Within DFT (PBEsol), NiPdSn2 [No. 11] is found to have an average Pd-site bond length (9 nearest neighbors) of 2.744 Å.
As3Hf8PPd4 [No. 8] was studied in r2SCAN meta-GGA, where its average Pd-site bond length (9 nearest neighbors) equals 2.777 Å.
IPdSr2 [No. 11] was studied in DFT (PBEsol), where its average Pd-site bond length (9 nearest neighbors) equals 3.095 Å.